BN adsorbed on the Ir(211) surface by rev-vdW-DF2 -> q_ads (Bader) -0.33 e, adsorption-induced work function change at a coverage of one adsorbate per 1.09 nm² 0.06 eV, highest harmonic vibrational frequency of the adsorbate 1031 cm⁻¹
Sn(NMe2)4 adsorbed on amorphous SiO2 with 4.1 Si-CH3 per nm², coverage 0.69 per nm², intact by r²SCAN+rVV10 (remark: one small patch, and a learned potential made the glass) -> adsorbate net charge from Bader analysis 0.03 e, vacuum level shift ΔE_vac due to adsorption 0.04 eV
SiPh(OMe)3 adsorbed on TiN(111), with a full layer of O in the places of the next N, coverage 0.68 per nm², intact by r²SCAN+rVV10 (remark: an idealized termination; a bond of the surface opens) -> adsorbate net charge from Bader analysis 0.17 e, adsorbate-induced work function change -2.18 eV
RuO2 adsorbed on N-precovered Ru(0001) with 5.9 N atoms per nm², 1.02 nm² cell by rev-vdW-DF2 -> q_ads (Bader) -0.32 e, change in work function due to adsorption 0.24 eV, highest harmonic vibrational frequency of the adsorbate 943 cm⁻¹
cyclo[CH(O)CHCHCHCHCH] surface species on molybdenum (321) by rev-vdW-DF2 -> q_ads (Bader) -1.57 e, adsorption-induced work function change at a coverage of one adsorbate per 1.11 nm² -0.42 eV, highest harmonic vibrational frequency of the adsorbate 3062 cm⁻¹
CH2CCHC adsorbed on the Rh(111) surface by rev-vdW-DF2 -> q_ads (Bader) -0.50 e, adsorption-induced work function change at a coverage of one adsorbate per 1.01 nm² -0.47 eV, highest harmonic vibrational frequency of the adsorbate 3028 cm⁻¹
CH3CCHCCH3 adsorbed on the Co/Si-terminated CoSi2(110) surface by rev-vdW-DF2 -> q_ads (Bader) -1.50 e, adsorption-induced work function change at a coverage of one adsorbate per 1.21 nm² -0.60 eV, highest harmonic vibrational frequency of the adsorbate 2986 cm⁻¹
Mo(CO)6 adsorbed on the (0001) face of β-Si3N4 carrying 6.0 × 10¹⁴ cm⁻² NH2 and 6.0 × 10¹⁴ cm⁻² NH, coverage 0.67 per nm², intact by r²SCAN+rVV10 -> adsorbate net charge from Bader analysis -0.03 e, vacuum level shift ΔE_vac due to adsorption 0.10 eV
N2O on AlN(0001), top Al atoms three-quarters NH2-terminated and one-quarter NH3-terminated, coverage 1.00 per nm², intact by r²SCAN+rVV10 (remark: the slab has an unscreened polarization field) -> adsorbate net charge from Bader analysis -0.02 e, vacuum level shift ΔE_vac due to adsorption -0.01 eV